Within r²SCAN, a Lu-on-Nb substitution (Lu_Nb) in fergusonite NbYO4 (1 out of 4) is found to have an a of 7.253 Å, a b of 10.97 Å, a lattice parameter c of 5.237 Å, an average distance from the dopant site to its 4 nearest neighbors of 2.140 Å and a per-atom volume change ΔV/V_0 of 1.826 %.

Rh substituting for Se (site 2 of 2) in gamma-InSe in R3m (1 in 14) was studied in r²SCAN+D3(BJ), where its a equals 4.032 Å, its lattice parameter c equals 23.98 Å, its average distance from the dopant site to its 3 nearest neighbors equals 2.587 Å and its per-atom volume change ΔV/V_0 equals -5.084 %.

Within r²SCAN, In5NP4 in R3m is found to have an a of 4.056 Å, a lattice parameter c of 49.77 Å, a density of 5.003 g cm⁻³, an average nearest-neighbor distance ⟨d_NN⟩ of 2.436 Å and a closest atom–atom distance of 2.170 Å.

Within r²SCAN, Ga4Pd3IrCa2 in C222 is found to have an a of 5.992 Å, a b of 6.011 Å and a lattice parameter c of 10.31 Å.

A Ga-on-Al substitution (Ga_Al) (next to 8 Al, 4 Co, 1 Cu and 1 Ru) in Al3CuCo3Ru in P4mm (1 out of 12) was studied in r²SCAN, where its a equals 3.005 Å, its lattice parameter c equals 10.92 Å, its average distance from the dopant site to its 14 nearest neighbors equals 2.718 Å and its per-atom volume change ΔV/V_0 equals 0.050 %.

A Cd-on-Pd substitution (Cd_Pd) (next to 4 Mg and 8 Pd) in Pd6CoMg in P4/mmm (1 out of 24) was studied in GGA-PBEsol, where its a equals 3.867 Å, its lattice parameter c equals 7.722 Å, its average distance from the dopant site to its 12 nearest neighbors equals 2.799 Å and its per-atom volume change ΔV/V_0 equals 0.895 %.

Within r²SCAN, an I-on-S substitution (I_S) in a sheet of WSTe (1 out of 12) is found to have an a of 3.389 Å, a b of 5.877 Å, a distance between the outermost atomic planes of 3.845 Å, an average distance from the dopant site to its 3 nearest neighbors of 2.789 Å and an areal strain based on area per atom of 1.969 %.

A Mo-on-Cr substitution (Mo_Cr) in CrPdO4 in I41md (1 out of 4) was studied in r²SCAN, where its a equals 6.386 Å, its lattice parameter c equals 6.063 Å, its average distance from the dopant site to its 6 nearest neighbors equals 1.927 Å and its per-atom volume change ΔV/V_0 equals 3.060 %.

Hf3S5Te in P31m was studied in HSE06+D3, where its a equals 6.353 Å, its lattice parameter c equals 6.345 Å, its density equals 6.165 g cm⁻³, its average nearest-neighbor distance ⟨d_NN⟩ equals 2.564 Å and its mean layer spacing equals 6.345 Å.

Within r²SCAN+D3(BJ), a Te-on-S substitution (Te_S) (site 2 of 2) in ZrSSe in Pmn21 (12.5% Te doping) is found to have an a of 3.754 Å, a b of 6.495 Å, a lattice parameter c of 12.43 Å, an average distance from the dopant site to its 3 nearest neighbors of 2.890 Å and a per-atom volume change ΔV/V_0 of 2.816 %.

Within r²SCAN, ZnCdSeTe in R3m is found to have an a of 4.307 Å and a lattice parameter c of 21.48 Å.

Within r²SCAN, AlInCu2S4 in I-42m is found to have an a of 5.416 Å and a lattice parameter c of 10.73 Å.